DFT results

compound, symmetry, system, method, remark, result, measured
InGaZnO4, R3m, "substitutional Cr impurity at the In site, on 1 of 4 sublattice sites", r²SCAN0, -, calculated maximum gap around the Fermi energy 4.439 eV; calculated energy of the lowest unoccupied state relative to the highest occupied state 4.439 eV; net spin magnetization integrated over the cell 3 μ_B; maximum atom-resolved spin moment 2.694 μ_B, undoped InGaZnO4 (R-3m): band gap 3.5 eV (single crystal)
Ti4O5, I4/m, "substitutional Nb impurity at the Ti site, on 1 of 16 sublattice sites", hybrid DFT (HSE06), doubtful: the cell isn't fully relaxed, substitution energy E_sub 1.4 eV, -
Ti3GeC, Cmcm, "(110) surface, 12.1 Å film", hybrid DFT (HSE06), -, calculated band gap E_g 0.0 eV, -
wolframite-type InTaO4, -, "substitutional Hg impurity at the In site, on 1 of 8 sublattice sites", r²SCAN+D3(BJ), -, net spin magnetization integrated over the cell 1 μ_B; maximum atom-resolved spin moment 0.236 μ_B, -
WRh3Al2, P4/mmm, -, DFT-PBEsol, without LO-TO splitting, highest-frequency Γ mode without LO–TO splitting 386 cm^-1, -
GaAl2P2As, Cm, "neutral P vacancy (next to 2 Al and 2 Ga), 36-atom cell", hybrid DFT (HSE06), -, calculated maximum gap around the Fermi energy 1.310 eV; calculated energy of the lowest unoccupied state relative to the highest occupied state 0.000 eV, -
CoSn2, I4/mcm, "substitutional Sb impurity at the Sn site, doped with 6.25% antimony", MS-B86bl, -, density of states within about 0.4 eV of the Fermi energy 0.508 states/eV per atom, -
ordered W0.5Mo0.5AlN2, P3m1, -, hybrid DFT (HSE06), -, calculated band gap E_g 0.0 eV, -
MnCu3Te4, P-43m, -, DFT (LDA), -, enthalpy of formation 0.0 eV per atom, -
Sr8AuP5, I-4, "neutral P vacancy (site 1 of 2), vs. pure elements, 28 atoms/cell", r²SCAN+D3(BJ), -, E_f 3.6 eV, -
GaSiGe2C3N, Pm, -, DFT-PBEsol, -, harmonic average of the effective mass of holes over crystal directions 0.559 m₀; polycrystalline shear modulus in the Voigt-Reuss-Hill approximation 146.4 GPa; Hill-averaged Young's modulus 350.8 GPa; highest phonon frequency at q = 0 for the cell used in the calculation 817.3 cm^-1; ΔH_mix relative to GaSi3C3N (Pm) and GaGe3C3N (Pm) 17.64 meV/atom; Poisson's ratio (Voigt–Reuss–Hill average) 0.198, -
IrB3, P-6m2, "(11-20)-oriented surface, 4.4 Å thick film", DFT (r2SCAN), -, nearest-neighbor distance averaged over all atoms 1.771 Å; film thickness (nucleus to nucleus) 2.837 Å; separation of the closest pair of atoms 1.603 Å, -
MoAl, P4/nmm, -, DFT-PBEsol, -, elastic tensor component C33 260.4 GPa; elastic tensor component C44 132.1 GPa; Poisson's ratio (Voigt–Reuss–Hill average) 0.248; polycrystalline P-wave velocity 6.839 km/s; transverse sound velocity v_t of the polycrystalline aggregate 3.960 km/s; Debye temperature Θ_D from the average sound velocity 530.0 K, -
Ti8MnWCo2, C2/m, -, DFT (r2SCAN), -, density of states within about 0.4 eV of the Fermi energy 1.202 states/eV per atom, -
Ca4TiN4, P-1, -, hybrid DFT (HSE06), -, calculated maximum gap around the Fermi energy 2.484 eV; calculated energy of the lowest unoccupied state relative to the highest occupied state 2.484 eV, -
ScCoC2, -, "(100) film, thickness ≈ 12 Å, Ir substituted for the outermost Co", GAM, -, E_vac − E_F 4.2 eV, -